DFT results

Q: What does PBEsol+DMFT give for neutral V$_{\mathrm{Fe}}$ in ScRuFe$_2$C (space group No. 123) (simulation box of 30 atoms)?
A: The maximum dynamically screened moment of a d shell in the paramagnetic state is 1.124 μ_B and the maximum instantaneous local moment of a d shell is 2.036 μ_B.

Q: What does MS-PBEl give for Ca$_6$Cu$_{14}$MgZn$_2$Ag (space group No. 160)?
A: The average DOS within approximately ±0.4 eV of the Fermi level is 0.450 states/eV per atom.

Task: estimate the HISS result for Ti$_{\mathrm{Zr}}$ (8-fold site) in Zr$_5$Pb$_3$ (space group No. 193) (site fraction 1/20).
Answer: average DOS within approximately ±0.4 eV of the Fermi level 0.442 states/eV per atom

Task: estimate the HSE12 result for silver nickelate(001) surface (space group No. 15) (7.4 Å thick).
Answer: calculated E$_{gap}$ 1.55 eV

Q: What does r2SCAN give for a neutral Au vacancy (next to 4 Mg and 5 Sc) in MgSc3Au2 (space group Pmc21) (24-atom cell)?
A: The average DOS within approximately ±0.4 eV of the Fermi level is 0.691 states/eV per atom.

Q: What does SevenNet-0 (machine-learned potential) give for Be substituting for Cd in CdSiP2 (space group I-42d) (1 in 8)?
A: The energy of substitution is -0.06 eV.

Q: What does PBEsol give for Ag$_{\mathrm{Ni}}$ (next to 4 Ni and 8 Pt) in NiPt (space group No. 12) (site fraction 1/16) (remark: doubtful: it relaxed to a cell whose proportions differ from the given one's by over 8%)?
A: The average DOS within approximately ±0.4 eV of the Fermi level is 1.462 states/eV per atom, the spin polarization near the Fermi level is -39.03 %, the total spin magnetic moment of the cell is 14.52 μ_B and the highest spin moment of any atom is 0.753 μ_B.

Q: What does HSE06@PBE give for lanthanum yttrium oxide (space group No. 156)?
A: The calculated largest eigenvalue gap in the neighborhood of the Fermi level is 5.808 eV and the calculated E$_{LUMO}$ − E$_{HOMO}$ is 5.808 eV.

Q: What does AM05 give for Bi substituting for Te (next to 4 Cd) in Cd2Zn2SeTe3 (space group P-4m2) (1 in 12)?
A: The calculated E$_{LUMO}$ − E$_{HOMO}$ is 0.000 eV.

Q: What does HSE06 give for neutral V$_{\mathrm{O}}$ (site 4 of 6) in ScZn$_3$InO$_6$ (space group No. 160) (33-atom simulation cell, with respect to the elemental phases) (remark: doubtful: it includes the strain energy of another functional's geometry)?
A: The formation enthalpy is 6.10 eV.

Q: What does HISS give for Pd$_2$GeSi (space group No. 99)?
A: The calculated E$_{gap}$ is 0.00 eV.

Task: estimate the SevenNet-0 (machine-learned potential) result for neutral V$_{\mathrm{Si}}$ (site 4 of 6) in CoNi$_5$Si$_6$ (space group No. 25) (48-atom simulation cell, with respect to the elemental phases).
Answer: formation enthalpy 1.29 eV

Q: What does PBEsol give for S substituting for Se in Y8BiTe4Se3 (space group R-3m) (1 in 6)?
A: The energy of substitution is -0.57 eV.

Task: estimate the r2SCAN-L result for a 2D sheet of WMoSe$_2$Te$_2$ (space group No. 8) (1 monolayer).
Answer: electron band mass 0.52 m_e

Q: What does r2SCAN give for Si$_{\mathrm{P}}$ (site 2 of 6) in Ga$_2$B$_2$P$_3$Sb (space group No. 1) (site fraction 1/12)?
A: The length of lattice vector a is 3.588 Å, the b is 8.378 Å, the cell length c is 9.639 Å, the mean nearest-neighbor distance d$_{NN}$ of the dopant site is 2.007 Å and the volume change per atom is 0.160 %.

Q: What does vdW-DF2 give for neutral V$_{\mathrm{Zr}}$ in ZrTiN (space group No. 12) (simulation box of 36 atoms)?
A: The average DOS within approximately ±0.4 eV of the Fermi level is 0.801 states/eV per atom.

Task: estimate the rev-vdW-DF2 result for Te substituting for Cu (site 2 of 2) in Cu3AsS4 (space group Pmn21) (1 in 12).
Answer: average DOS within approximately ±0.4 eV of the Fermi level 0.335 states/eV per atom

Q: What does r2SCAN-L give for SrScAs (space group P4/nmm) (remark: doubtful: it includes the strain energy of another functional's geometry)?
A: The formation energy is -0.97 eV atom⁻¹.

Q: What does r2SCAN give for Pb$_{\mathrm{Ti}}$ in Ti$_2$Te (space group No. 139) (site fraction 1/18)?
A: The length of lattice vector a is 3.571 Å, the cell length c is 8.872 Å, the average distance from the impurity site to the 10 nearest atoms is 3.018 Å and the volume change per atom is 3.340 %.

Q: What does HSE06 give for SnGe$_3$(100) surface (space group No. 10) (hydrogen-terminated film, 13.6 Å thick) (remark: doubtful: a label or description may not fit the structure that was computed)?
A: The calculated direct gap E$_g$,dir is 0.467 eV.

Task: estimate the HISS result for In$_5$P$_4$As(11-20) surface (space group No. 166) (7.7 Å thick) (remark: doubtful: it includes the strain energy of another functional's geometry).
Answer: surface energy γ 0.61 J/m^2

Task: estimate the MVS result for BAl4PAs4 (space group Cm).
Answer: calculated E$_{gap}$ 1.06 eV

Q: What does MACE-MPA-0 (machine-learned potential) give for Ba3SrO3 (space group R3m)?
A: The formation energy is -2.17 eV atom⁻¹.

Q: What does optB88-vdW give for I$_{\mathrm{Te}}$ (site 1 of 2) in YSc$_2$In$_3$Te$_6$ (space group No. 12) (site fraction 1/18)?
A: The calculated E$_{LUMO}$ − E$_{HOMO}$ is 0.000 eV.

Q: What does HSE06 give for the (110) surface of Sc4CoCu3 (space group P4/mmm) (6.7 Å film) (remark: doubtful: it includes the strain energy of another functional's geometry)?
A: The surface energy γ is 1.53 J/m^2.

Q: What does r2SCAN give for ScNiCu (space group No. 107)?
A: The length of lattice vector a is 3.202 Å and the cell length c is 8.344 Å.

Q: What does r2SCAN+rVV10 give for Fe$_4$Ni(0001) surface (space group No. 166) (10.0 Å thick) (remark: doubtful: it includes the strain energy of another functional's geometry)?
A: The surface energy γ is 2.79 J/m^2.

Task: estimate the r2SCAN result for Br6 Fr2 K1 Y1 (space group Fm-3m) (remark: doubtful).
Answer: orientationally averaged effective hole mass (harmonic average) 1.842 m_e

Task: estimate the PBEsol result for the (001) surface of Ca2MgO3 (space group Immm) (9.8 Å film).
Answer: conduction band minimum below the vacuum level 1.23 eV

Task: estimate the optB88-vdW result for TaNb$_2$Mo$_2$Si$_{10}$ (space group No. 69) (remark: doubtful: it includes the strain energy of another functional's geometry).
Answer: formation energy -0.25 eV atom⁻¹

Q: What does LDA give for TiGe$_3$O$_8$ (space group No. 10)?
A: The calculated largest eigenvalue gap in the neighborhood of the Fermi level is 1.170 eV and the calculated E$_{LUMO}$ − E$_{HOMO}$ is 1.170 eV.

Q: What does HSE06 give for Ta$_{\mathrm{Hf}}$ in Hf$_2$V$_3$Fe (space group No. 166) (site fraction 1/8) (remark: doubtful: it includes the strain energy of another functional's geometry)?
A: The energy of substitution is -0.44 eV.